Calculated properties

## Au (space group Fm$\bar{3}$m), suspended 0.47 nm diameter [111]-oriented nanowire, 7-atom repeat unit, axial transport at 300 K
PBEsol + non-self-consistent spin-orbit coupling on rescaled r2SCAN geometries results
remark: not checked against measurements
conductance in the ballistic limit (Fermi energy shifted by -0.2 eV): 1.77 G₀
conductance in the ballistic limit (Fermi energy shifted by -0.1 eV): 1.41 G₀
conductance in the ballistic limit (Fermi energy shifted by +0.1 eV): 0.999 G₀
conductance in the ballistic limit (Fermi energy shifted by +0.2 eV): 0.988 G₀

## RuSi (space group Pm$\bar{3}$m), suspended 0.81 nm diameter [100]-oriented nanowire, 12 atoms/cell, cell formula Ru$_6$Si$_6$, 300 K, I ∥ wire axis
RPBE on rescaled r2SCAN geometries results
remark: not checked against measurements; functionals differ widely on its moments; its moments gain little, and may vanish with more k-points
conductance in the ballistic limit: 6.19 G₀
specific ballistic conductance G$_b$/A: 0.920 ×10¹⁵ S/m²
specific ballistic conductance (G/A) divided by its bulk value: 2.07
conductivity relative to bulk at the same constant relaxation time: 0.756

## CuAl$_2$ (space group I4/mcm), suspended 0.62 nm diameter [110]-oriented nanowire, 18 atoms/cell, cell formula Al$_{12}$Cu$_6$, 300 K, I ∥ wire axis
r²SCAN results
remark: not checked against measurements; magnetic here, unlike the bulk, perhaps spuriously; another spin state competes
conductance in the ballistic limit (Fermi energy shifted by -0.2 eV): 3.71 G₀
conductance in the ballistic limit (Fermi energy shifted by -0.1 eV): 4.49 G₀
conductance in the ballistic limit (Fermi energy shifted by +0.1 eV): 5.36 G₀
conductance in the ballistic limit (Fermi energy shifted by +0.2 eV): 5.67 G₀

## RuAl (space group Pm-3m), free-standing 1.17 nm diameter [100] nanowire, 24 atoms per repeat, as Al12Ru12, 300 K, current along the wire
RPBE on rescaled r2SCAN geometries results
remark: not checked against measurements; functionals differ widely on its moments
conductance in the ballistic limit (Fermi energy shifted by -0.2 eV): 16.0 G₀
conductance in the ballistic limit (Fermi energy shifted by -0.1 eV): 15.4 G₀
conductance in the ballistic limit (Fermi energy shifted by +0.1 eV): 13.2 G₀
conductance in the ballistic limit (Fermi energy shifted by +0.2 eV): 11.4 G₀

## NbP (space group I41md), free-standing 0.66 nm diameter [110] nanowire, 10 atoms per repeat, as Nb5P5, 300 K, current along the wire
PBEsol on rescaled r2SCAN geometries results
remark: not checked against measurements; partly reconstructed from the ideal cut
conductance in the ballistic limit: 3.33 G₀
specific ballistic conductance G$_b$/A: 0.773 ×10¹⁵ S/m²
specific ballistic conductance (G/A) divided by its bulk value: 10.7
conductivity relative to bulk at the same constant relaxation time: 10.3

## IrAl (space group Pm$\bar{3}$m), suspended 0.81 nm diameter [111]-oriented nanowire, 20 atoms/cell, cell formula Al$_{10}$Ir$_{10}$, 300 K, I ∥ wire axis
RPBE on rescaled r2SCAN geometries results
remark: not checked against measurements
conductance in the ballistic limit: 3.48 G₀
specific ballistic conductance G$_b$/A: 0.508 ×10¹⁵ S/m²
specific ballistic conductance (G/A) divided by its bulk value: 1.56
conductivity relative to bulk at the same constant relaxation time: 0.503

## Cu (space group Fm$\bar{3}$m), suspended 0.76 nm diameter [110]-oriented nanowire, 10-atom repeat unit, axial transport at 300 K
RPBE on rescaled r2SCAN geometries results
remark: not checked against measurements
conductance in the ballistic limit (Fermi energy shifted by -0.2 eV): 7.94 G₀
conductance in the ballistic limit (Fermi energy shifted by -0.1 eV): 8.00 G₀
conductance in the ballistic limit (Fermi energy shifted by +0.1 eV): 7.99 G₀
conductance in the ballistic limit (Fermi energy shifted by +0.2 eV): 7.80 G₀

## CoSi$_2$ (space group Fm$\bar{3}$m), suspended 0.62 nm diameter [110]-oriented nanowire, 9 atoms/cell, cell formula Co$_3$Si$_6$, 300 K, I ∥ wire axis
r²SCAN results
remark: not checked against measurements; magnetic here, unlike the bulk, perhaps spuriously; functionals differ widely on its moments; another spin state competes; the k-mesh may miscount a channel
conductance in the ballistic limit (Fermi energy shifted by -0.2 eV): 2.54 G₀
conductance in the ballistic limit (Fermi energy shifted by -0.1 eV): 2.79 G₀
conductance in the ballistic limit (Fermi energy shifted by +0.1 eV): 2.57 G₀
conductance in the ballistic limit (Fermi energy shifted by +0.2 eV): 2.49 G₀

## Ag (space group Fm$\bar{3}$m), suspended 0.98 nm diameter [111]-oriented nanowire, 31-atom repeat unit, axial transport at 300 K
PBEsol + non-self-consistent spin-orbit coupling on rescaled r2SCAN geometries results
remark: not checked against measurements
conductance in the ballistic limit: 5.56 G₀
specific ballistic conductance G$_b$/A: 0.586 ×10¹⁵ S/m²
specific ballistic conductance (G/A) divided by its bulk value: 0.666
conductivity relative to bulk at the same constant relaxation time: 0.332

## CoSi (space group P2$_1$3), suspended 0.75 nm diameter [111]-oriented nanowire, 32 atoms/cell, cell formula Co$_{16}$Si$_{16}$, 300 K, I ∥ wire axis
PBEsol on rescaled r2SCAN geometries results
remark: not checked against measurements; partly reconstructed from the ideal cut; a lower magnetic state may have been missed
conductance in the ballistic limit (Fermi energy shifted by -0.2 eV): 1.36 G₀
conductance in the ballistic limit (Fermi energy shifted by -0.1 eV): 1.55 G₀
conductance in the ballistic limit (Fermi energy shifted by +0.1 eV): 1.41 G₀
conductance in the ballistic limit (Fermi energy shifted by +0.2 eV): 1.10 G₀

## NiSi (space group Pnma), suspended 0.43 nm diameter [010]-oriented nanowire, 4 atoms/cell, cell formula Ni$_2$Si$_2$, 300 K, I ∥ wire axis
PBEsol on rescaled r2SCAN geometries results
remark: not checked against measurements; gapped, so only thermal carriers conduct and the value is very unsure
conductance in the ballistic limit: 0.0165 G₀
specific ballistic conductance G$_b$/A: 0.0090 ×10¹⁵ S/m²
specific ballistic conductance (G/A) divided by its bulk value: 0.0156
conductivity relative to bulk at the same constant relaxation time: 0.0074

## TiSi (space group Pnma), suspended 0.56 nm diameter [010]-oriented nanowire, 6 atoms/cell, cell formula Ti$_3$Si$_3$, 300 K, I ∥ wire axis
r²SCAN results
remark: not checked against measurements; magnetic here, unlike the bulk, perhaps spuriously
conductance in the ballistic limit: 0.973 G₀
specific ballistic conductance G$_b$/A: 0.309 ×10¹⁵ S/m²
specific ballistic conductance (G/A) divided by its bulk value: 1.23
conductivity relative to bulk at the same constant relaxation time: 0.671
percentage of ballistic conductance carried by majority-spin electrons: 0.0 %

## TiAl (space group P4/mmm), free-standing 0.76 nm diameter [110] nanowire, indices of the four-atom cell, 8 atoms per repeat, as Al4Ti4, 300 K, current along the wire
RPBE on rescaled r2SCAN geometries results
remark: not checked against measurements
conductance in the ballistic limit (Fermi energy shifted by -0.2 eV): 3.64 G₀
conductance in the ballistic limit (Fermi energy shifted by -0.1 eV): 4.77 G₀
conductance in the ballistic limit (Fermi energy shifted by +0.1 eV): 4.05 G₀
conductance in the ballistic limit (Fermi energy shifted by +0.2 eV): 3.08 G₀

## Pt (space group Fm$\bar{3}$m), suspended 1.25 nm diameter [100]-oriented nanowire, 32-atom repeat unit, axial transport at 300 K
GGA-PBEsol results
remark: not checked against measurements
conductance in the ballistic limit (Fermi energy shifted by -0.2 eV): 15.1 G₀
conductance in the ballistic limit (Fermi energy shifted by -0.1 eV): 17.3 G₀
conductance in the ballistic limit (Fermi energy shifted by +0.1 eV): 19.3 G₀
conductance in the ballistic limit (Fermi energy shifted by +0.2 eV): 14.9 G₀

## Ir (space group Fm-3m), free-standing 0.43 nm diameter [100] nanowire, 4 atoms per repeat, 300 K, current along the wire
RPBE on rescaled r2SCAN geometries results
remark: not checked against measurements
conductance in the ballistic limit (Fermi energy shifted by -0.2 eV): 3.40 G₀
conductance in the ballistic limit (Fermi energy shifted by -0.1 eV): 3.11 G₀
conductance in the ballistic limit (Fermi energy shifted by +0.1 eV): 3.40 G₀
conductance in the ballistic limit (Fermi energy shifted by +0.2 eV): 3.33 G₀

## CoAl (space group Pm-3m), free-standing 0.64 nm diameter [111] nanowire, 14 atoms per repeat, as Al7Co7, 300 K, current along the wire
RPBE on rescaled PBEsol geometries results
remark: not checked against measurements
conductance in the ballistic limit: 3.20 G₀
specific ballistic conductance G$_b$/A: 0.743 ×10¹⁵ S/m²
specific ballistic conductance (G/A) divided by its bulk value: 1.76
conductivity relative to bulk at the same constant relaxation time: 1.39
percentage of ballistic conductance carried by majority-spin electrons: 53 %

## Rh (space group Fm-3m), free-standing 0.44 nm diameter [110] nanowire, 3 atoms per repeat, 300 K, current along the wire
r²SCAN results
remark: not checked against measurements; the relaxation wasn't fully converged; magnetic here, unlike the bulk, perhaps spuriously
conductance in the ballistic limit (Fermi energy shifted by -0.2 eV): 4.94 G₀
conductance in the ballistic limit (Fermi energy shifted by -0.1 eV): 4.51 G₀
conductance in the ballistic limit (Fermi energy shifted by +0.1 eV): 3.50 G₀
conductance in the ballistic limit (Fermi energy shifted by +0.2 eV): 3.22 G₀

## NiAl (space group Pm$\bar{3}$m), suspended 0.65 nm diameter [111]-oriented nanowire, 14 atoms/cell, cell formula Al$_7$Ni$_7$, 300 K, I ∥ wire axis
r²SCAN results
remark: not checked against measurements
conductance in the ballistic limit: 4.77 G₀
specific ballistic conductance G$_b$/A: 1.12 ×10¹⁵ S/m²
specific ballistic conductance (G/A) divided by its bulk value: 1.03
conductivity relative to bulk at the same constant relaxation time: 0.889

## TaP (space group I4$_1$md), suspended 0.92 nm diameter [110]-oriented nanowire, 20 atoms/cell, cell formula Ta$_{10}$P$_{10}$, 300 K, I ∥ wire axis
PBEsol + non-self-consistent spin-orbit coupling on rescaled r2SCAN geometries results
remark: not checked against measurements
conductance in the ballistic limit (Fermi energy shifted by -0.2 eV): 4.21 G₀
conductance in the ballistic limit (Fermi energy shifted by -0.1 eV): 4.03 G₀
conductance in the ballistic limit (Fermi energy shifted by +0.1 eV): 3.72 G₀
conductance in the ballistic limit (Fermi energy shifted by +0.2 eV): 3.40 G₀

## NbSi$_2$ (space group P6$_2$22), suspended 0.45 nm diameter [10$\bar{1}$0]-oriented nanowire, 9 atoms/cell, cell formula Nb$_3$Si$_6$, 300 K, I ∥ wire axis
r²SCAN results
remark: not checked against measurements; partly reconstructed from the ideal cut
conductance in the ballistic limit (Fermi energy shifted by -0.2 eV): 2.45 G₀
conductance in the ballistic limit (Fermi energy shifted by -0.1 eV): 2.09 G₀
conductance in the ballistic limit (Fermi energy shifted by +0.1 eV): 1.22 G₀
conductance in the ballistic limit (Fermi energy shifted by +0.2 eV): 1.70 G₀

## Mo (space group Im$\bar{3}$m), suspended 0.75 nm diameter [100]-oriented nanowire, 9-atom repeat unit, axial transport at 300 K
r²SCAN results
remark: not checked against measurements; magnetic here, unlike the bulk, perhaps spuriously; functionals differ widely on its moments; another spin state competes
conductance in the ballistic limit (Fermi energy shifted by -0.2 eV): 11.3 G₀
conductance in the ballistic limit (Fermi energy shifted by -0.1 eV): 11.4 G₀
conductance in the ballistic limit (Fermi energy shifted by +0.1 eV): 10.2 G₀
conductance in the ballistic limit (Fermi energy shifted by +0.2 eV): 7.78 G₀

## Co (space group P63/mmc), free-standing 0.46 nm diameter [2-1-10] nanowire, 4 atoms per repeat, 300 K, current along the wire
RPBE on rescaled PBEsol geometries results
remark: not checked against measurements
conductance in the ballistic limit (Fermi energy shifted by -0.2 eV): 3.36 G₀
conductance in the ballistic limit (Fermi energy shifted by -0.1 eV): 3.63 G₀
conductance in the ballistic limit (Fermi energy shifted by +0.1 eV): 3.95 G₀
conductance in the ballistic limit (Fermi energy shifted by +0.2 eV): 3.12 G₀

## W (space group Im-3m), free-standing 0.86 nm diameter [111] nanowire, 10 atoms per repeat, 300 K, current along the wire
PBEsol on rescaled r2SCAN geometries results
remark: not checked against measurements
conductance in the ballistic limit: 11.0 G₀
specific ballistic conductance G$_b$/A: 1.48 ×10¹⁵ S/m²
specific ballistic conductance (G/A) divided by its bulk value: 1.55
conductivity relative to bulk at the same constant relaxation time: 0.899

## TaN (space group P-6m2), free-standing 0.99 nm diameter [10-10] nanowire, 36 atoms per repeat, as Ta18N18, 300 K, current along the wire
r²SCAN results
remark: not checked against measurements; magnetic here, unlike the bulk, perhaps spuriously
conductance in the ballistic limit: 1.53 G₀
specific ballistic conductance G$_b$/A: 0.155 ×10¹⁵ S/m²
specific ballistic conductance (G/A) divided by its bulk value: 4.33
conductivity relative to bulk at the same constant relaxation time: 2.21
fraction of the ballistic conductance carried by the more conductive spin channel: 63 %

## MoSi$_2$ (space group I4/mmm), suspended 0.63 nm diameter [001]-oriented nanowire, 18 atoms/cell, cell formula Mo$_6$Si$_{12}$, 300 K, I ∥ wire axis
RPBE on rescaled r2SCAN geometries results
remark: not checked against measurements
conductance in the ballistic limit: 4.54 G₀
specific ballistic conductance G$_b$/A: 1.12 ×10¹⁵ S/m²
specific ballistic conductance (G/A) divided by its bulk value: 8.61
conductivity relative to bulk at the same constant relaxation time: 5.90

## NiSi$_2$ (space group Fm$\bar{3}$m), suspended 0.86 nm diameter [100]-oriented nanowire, 24 atoms/cell, cell formula Ni$_8$Si$_{16}$, 300 K, I ∥ wire axis
RPBE on rescaled r2SCAN geometries results
remark: not checked against measurements; run without spin, though it may be magnetic
conductance in the ballistic limit (Fermi energy shifted by -0.2 eV): 4.14 G₀
conductance in the ballistic limit (Fermi energy shifted by -0.1 eV): 5.28 G₀
conductance in the ballistic limit (Fermi energy shifted by +0.1 eV): 7.10 G₀
conductance in the ballistic limit (Fermi energy shifted by +0.2 eV): 6.43 G₀

## TiSi$_2$ (space group Fddd), suspended 0.47 nm diameter [100]-oriented nanowire, crystal axes a, b, c in increasing length, each repeating unit containing 6 atoms as Ti$_2$Si$_4$, conduction along the wire length at 300 K
RPBE on rescaled r2SCAN geometries results
remark: not checked against measurements; partly reconstructed from the ideal cut; another spin state competes; very sensitive to the Fermi level
conductance in the ballistic limit: 0.659 G₀
specific ballistic conductance G$_b$/A: 0.285 ×10¹⁵ S/m²
specific ballistic conductance (G/A) divided by its bulk value: 0.431
conductivity relative to bulk at the same constant relaxation time: 0.154
percentage of ballistic conductance carried by majority-spin electrons: 100 %

## Al$_3$Sc (space group Pm$\bar{3}$m), suspended 0.61 nm diameter [111]-oriented nanowire, 12 atoms/cell, cell formula Al$_9$Sc$_3$, 300 K, I ∥ wire axis
r²SCAN results
remark: not checked against measurements; magnetic here, unlike the bulk, perhaps spuriously; functionals differ widely on its moments; another spin state competes
conductance in the ballistic limit: 1.56 G₀
specific ballistic conductance G$_b$/A: 0.419 ×10¹⁵ S/m²
specific ballistic conductance (G/A) divided by its bulk value: 0.768
conductivity relative to bulk at the same constant relaxation time: 0.441
percentage of ballistic conductance carried by majority-spin electrons: 35 %

## Ta (space group Im-3m), free-standing 0.49 nm diameter [111] nanowire, 3 atoms per repeat, 300 K, current along the wire
r²SCAN results
remark: not checked against measurements; magnetic here, unlike the bulk, perhaps spuriously; functionals differ widely on its moments; another spin state competes
conductance in the ballistic limit: 3.50 G₀
specific ballistic conductance G$_b$/A: 1.43 ×10¹⁵ S/m²
specific ballistic conductance (G/A) divided by its bulk value: 0.838
conductivity relative to bulk at the same constant relaxation time: 0.906
percentage of ballistic conductance carried by majority-spin electrons: 57 %

## Nb (space group Im$\bar{3}$m), suspended 0.75 nm diameter [111]-oriented nanowire, 7-atom repeat unit, axial transport at 300 K
r²SCAN results
remark: not checked against measurements; magnetic here, unlike the bulk, perhaps spuriously
conductance in the ballistic limit (Fermi energy shifted by -0.2 eV): 8.38 G₀
conductance in the ballistic limit (Fermi energy shifted by -0.1 eV): 8.33 G₀
conductance in the ballistic limit (Fermi energy shifted by +0.1 eV): 6.76 G₀
conductance in the ballistic limit (Fermi energy shifted by +0.2 eV): 9.00 G₀

## PtAl (space group P2$_1$3), suspended 1.09 nm diameter [111]-oriented nanowire, 54 atoms/cell, cell formula Al$_{27}$Pt$_{27}$, 300 K, I ∥ wire axis
PBEsol on rescaled r2SCAN geometries results
remark: not checked against measurements; partly reconstructed from the ideal cut; the k-mesh may miscount a channel
conductance in the ballistic limit: 3.22 G₀
specific ballistic conductance G$_b$/A: 0.270 ×10¹⁵ S/m²
specific ballistic conductance (G/A) divided by its bulk value: 1.30
conductivity relative to bulk at the same constant relaxation time: 0.449

## MoP (space group P$\bar{6}$m2), suspended 0.83 nm diameter [2$\bar{1}$$\bar{1}$0]-oriented nanowire, 12 atoms/cell, cell formula Mo$_6$P$_6$, 300 K, I ∥ wire axis
RPBE on rescaled r2SCAN geometries results
remark: not checked against measurements; functionals differ widely on its moments
conductance in the ballistic limit (Fermi energy shifted by -0.2 eV): 4.69 G₀
conductance in the ballistic limit (Fermi energy shifted by -0.1 eV): 4.47 G₀
conductance in the ballistic limit (Fermi energy shifted by +0.1 eV): 3.88 G₀
conductance in the ballistic limit (Fermi energy shifted by +0.2 eV): 4.36 G₀